Computed values

Co<sub>5</sub>MoTi<sub>6</sub> (space group Immm) by r2SCAN meta-GGA => E<sub>p</sub>,mid/E<sub>p</sub>,max of the three principal plasma energies 0.97, solar absorptance α<sub>s</sub> (flat surface) 44 %, daylight transmittance at a film thickness of 10 nm 15 %, LSPR quality factor −ε′/ε″ (λ = 633 nm) 0.00, power reflection coefficient at 633 nm 54 %, reflectivity difference ΔR between polarisations at λ = 633 nm 1 points
PdCaBa (space group P2<sub>1</sub>/c) by r2SCAN meta-GGA => E<sub>p</sub>,mid/E<sub>p</sub>,max of the three principal plasma energies 0.98, solar absorptance α<sub>s</sub> (flat surface) 45 %, daylight transmittance at a film thickness of 10 nm 47 %, LSPR quality factor −ε′/ε″ (λ = 633 nm) 0.41, power reflection coefficient at 633 nm 53 %, reflectivity difference ΔR between polarisations at λ = 633 nm 10 points
Cr<sub>2</sub>Tb<sub>2</sub>C<sub>3</sub> (space group C2/m) by r2SCAN meta-GGA => E<sub>p</sub>,mid/E<sub>p</sub>,max of the three principal plasma energies 0.58, solar absorptance α<sub>s</sub> (flat surface) 53 %, daylight transmittance at a film thickness of 10 nm 34 %, LSPR quality factor −ε′/ε″ (λ = 633 nm) 0.00, power reflection coefficient at 633 nm 42 %, reflectivity difference ΔR between polarisations at λ = 633 nm 9 points
Y<sub>3</sub>Te<sub>4</sub> (space group R3m) by r2SCAN meta-GGA => E<sub>p</sub>,mid/E<sub>p</sub>,max of the three principal plasma energies 1, solar absorptance α<sub>s</sub> (flat surface) 68 %, LSPR quality factor −ε′/ε″ (λ = 1550 nm) 0.00, power reflection coefficient at 1550 nm 44 %, reflectivity difference ΔR between polarisations at λ = 1550 nm 2 points
V<sub>3</sub>Ti<sub>2</sub>C<sub>4</sub> (space group C2/m) by r2SCAN meta-GGA => E<sub>p</sub>,mid/E<sub>p</sub>,max of the three principal plasma energies 0.92, solar absorptance α<sub>s</sub> (flat surface) 46 %, daylight transmittance at a film thickness of 10 nm 26 %, LSPR quality factor −ε′/ε″ (λ = 633 nm) 0.00, power reflection coefficient at 633 nm 51 %, reflectivity difference ΔR between polarisations at λ = 633 nm 5 points
delta-WN (space group P-6m2) by r2SCAN meta-GGA => E<sub>p</sub>,mid/E<sub>p</sub>,max of the three principal plasma energies 0.96, solar absorptance α<sub>s</sub> (flat surface) 25 %, daylight transmittance at a film thickness of 10 nm 53 %, LSPR quality factor −ε′/ε″ (λ = 532 nm) 0.60, power reflection coefficient at 532 nm 55 %, reflectivity difference ΔR between polarisations at λ = 532 nm 36 points
CuAg<sub>2</sub>AsSe<sub>4</sub> (space group I-4) by r2SCAN meta-GGA (remark: only rough, in a semimetal) => E<sub>p</sub>,mid/E<sub>p</sub>,max of the three principal plasma energies 0.68
Sr2Au3As (space group Imm2) by r2SCAN+rVV10 => E<sub>p</sub>,mid/E<sub>p</sub>,max of the three principal plasma energies 0.83, solar absorptance α<sub>s</sub> (flat surface) 53 %, daylight transmittance at a film thickness of 10 nm 30 %, LSPR quality factor −ε′/ε″ (λ = 1550 nm) 0.30, power reflection coefficient at 1550 nm 48 %, reflectivity difference ΔR between polarisations at λ = 1550 nm 46 points
ordered V<sub>5</sub>Ge<sub>1.5</sub>Si<sub>1.5</sub> (space group Fmm2) by r2SCAN meta-GGA => E<sub>p</sub>,mid/E<sub>p</sub>,max of the three principal plasma energies 1, solar absorptance α<sub>s</sub> (flat surface) 43 %, daylight transmittance at a film thickness of 10 nm 20 %, LSPR quality factor −ε′/ε″ (λ = 800 nm) 0.00, power reflection coefficient at 800 nm 58 %, reflectivity difference ΔR between polarisations at λ = 800 nm 3 points
RuTi<sub>5</sub> (space group P4/mmm) by r2SCAN meta-GGA => E<sub>p</sub>,mid/E<sub>p</sub>,max of the three principal plasma energies 1, solar absorptance α<sub>s</sub> (flat surface) 42 %, daylight transmittance at a film thickness of 10 nm 19 %, LSPR quality factor −ε′/ε″ (λ = 633 nm) 0.00, power reflection coefficient at 633 nm 51 %, reflectivity difference ΔR between polarisations at λ = 633 nm 4 points
HfSe (space group P-6m2) by r2SCAN meta-GGA (remark: only rough, in a semimetal) => E<sub>p</sub>,mid/E<sub>p</sub>,max of the three principal plasma energies 0.74
BaSr8Ca4 (space group I4/m) by r2SCAN meta-GGA => E<sub>p</sub>,mid/E<sub>p</sub>,max of the three principal plasma energies 0.89, solar absorptance α<sub>s</sub> (flat surface) 29 %, daylight transmittance at a film thickness of 10 nm 67 %, LSPR quality factor −ε′/ε″ (λ = 633 nm) 1.89, power reflection coefficient at 633 nm 74 %, reflectivity difference ΔR between polarisations at λ = 633 nm 4 points
Nb2Se (space group P4/nmm) by r2SCAN+rVV10 => E<sub>p</sub>,mid/E<sub>p</sub>,max of the three principal plasma energies 1, solar absorptance α<sub>s</sub> (flat surface) 44 %, daylight transmittance at a film thickness of 10 nm 27 %, LSPR quality factor −ε′/ε″ (λ = 633 nm) 0.00, power reflection coefficient at 633 nm 52 %, reflectivity difference ΔR between polarisations at λ = 633 nm 5 points
Ni<sub>4</sub>TaP<sub>2</sub> (space group P4<sub>2</sub>/mnm) by r2SCAN meta-GGA => E<sub>p</sub>,mid/E<sub>p</sub>,max of the three principal plasma energies 0.91, solar absorptance α<sub>s</sub> (flat surface) 44 %, daylight transmittance at a film thickness of 10 nm 30 %, LSPR quality factor −ε′/ε″ (λ = 633 nm) 0.00, power reflection coefficient at 633 nm 49 %, reflectivity difference ΔR between polarisations at λ = 633 nm 6 points
AlCr<sub>3</sub>C<sub>2</sub> (space group P6<sub>3</sub>/mmc) by r2SCAN meta-GGA => E<sub>p</sub>,mid/E<sub>p</sub>,max of the three principal plasma energies 1, solar absorptance α<sub>s</sub> (flat surface) 47 %, daylight transmittance at a film thickness of 10 nm 30 %, LSPR quality factor −ε′/ε″ (λ = 633 nm) 0.00, power reflection coefficient at 633 nm 47 %, reflectivity difference ΔR between polarisations at λ = 633 nm 0 points
Bi<sub>2</sub>SnPd<sub>6</sub> (space group I4mm) by r2SCAN+rVV10 => E<sub>p</sub>,mid/E<sub>p</sub>,max of the three principal plasma energies 1, solar absorptance α<sub>s</sub> (flat surface) 33 %, daylight transmittance at a film thickness of 10 nm 23 %, LSPR quality factor −ε′/ε″ (λ = 633 nm) 0.53, power reflection coefficient at 633 nm 67 %, reflectivity difference ΔR between polarisations at λ = 633 nm 8 points
NbHfN (space group P4/nmm) by r2SCAN meta-GGA => E<sub>p</sub>,mid/E<sub>p</sub>,max of the three principal plasma energies 1, solar absorptance α<sub>s</sub> (flat surface) 40 %, daylight transmittance at a film thickness of 200 nm 0.00 %, LSPR quality factor −ε′/ε″ (λ = 555 nm) 0.40, power reflection coefficient at 555 nm 51 %, reflectivity difference ΔR between polarisations at λ = 555 nm 11 points
Al<sub>6</sub>Cu<sub>6</sub>Tb (space group Immm) by r2SCAN meta-GGA => E<sub>p</sub>,mid/E<sub>p</sub>,max of the three principal plasma energies 0.79, solar absorptance α<sub>s</sub> (flat surface) 37 %, daylight transmittance at a film thickness of 10 nm 21 %, LSPR quality factor −ε′/ε″ (λ = 633 nm) 0.01, power reflection coefficient at 633 nm 56 %, reflectivity difference ΔR between polarisations at λ = 633 nm 9 points
Ba2Cu3Sn5 (space group Ibam) by r2SCAN meta-GGA => E<sub>p</sub>,mid/E<sub>p</sub>,max of the three principal plasma energies 1, solar absorptance α<sub>s</sub> (flat surface) 40 %, daylight transmittance at a film thickness of 10 nm 25 %, LSPR quality factor −ε′/ε″ (λ = 633 nm) 0.07, power reflection coefficient at 633 nm 54 %, reflectivity difference ΔR between polarisations at λ = 633 nm 13 points
Sc4In3Al (space group P4/mmm) by r2SCAN meta-GGA => E<sub>p</sub>,mid/E<sub>p</sub>,max of the three principal plasma energies 1, solar absorptance α<sub>s</sub> (flat surface) 47 %, LSPR quality factor −ε′/ε″ (λ = 1064 nm) 0.28, power reflection coefficient at 1064 nm 59 %, reflectivity difference ΔR between polarisations at λ = 1064 nm 6 points
Fe<sub>3</sub>P (space group Fm-3m) by r2SCAN meta-GGA => E<sub>p</sub>,mid/E<sub>p</sub>,max of the three principal plasma energies 1, solar absorptance α<sub>s</sub> (flat surface) 42 %, daylight transmittance at a film thickness of 200 nm 0.00 %, LSPR quality factor −ε′/ε″ (λ = 555 nm) 0.36, power reflection coefficient at 555 nm 69 %, reflectivity difference ΔR between polarisations at λ = 555 nm 0 points
AlCo<sub>6</sub>Fe<sub>5</sub> (space group P-3m1) by r2SCAN meta-GGA => E<sub>p</sub>,mid/E<sub>p</sub>,max of the three principal plasma energies 1, solar absorptance α<sub>s</sub> (flat surface) 39 %, daylight transmittance at a film thickness of 200 nm 0.00 %, LSPR quality factor −ε′/ε″ (λ = 555 nm) 0.01, power reflection coefficient at 555 nm 54 %, reflectivity difference ΔR between polarisations at λ = 555 nm 1 points
FeTi<sub>5</sub>Sb<sub>2</sub> (space group I4/mcm) by r2SCAN meta-GGA => E<sub>p</sub>,mid/E<sub>p</sub>,max of the three principal plasma energies 0.63, solar absorptance α<sub>s</sub> (flat surface) 45 %, daylight transmittance at a film thickness of 200 nm 0.00 %, LSPR quality factor −ε′/ε″ (λ = 555 nm) 0.00, power reflection coefficient at 555 nm 50 %, reflectivity difference ΔR between polarisations at λ = 555 nm 3 points
ordered Hf<sub>0.5</sub>Zr<sub>2.5</sub>N<sub>2</sub> (space group C2/m) by r2SCAN meta-GGA => E<sub>p</sub>,mid/E<sub>p</sub>,max of the three principal plasma energies 0.76, solar absorptance α<sub>s</sub> (flat surface) 44 %, daylight transmittance at a film thickness of 10 nm 25 %, LSPR quality factor −ε′/ε″ (λ = 633 nm) 0.00, power reflection coefficient at 633 nm 54 %, reflectivity difference ΔR between polarisations at λ = 633 nm 3 points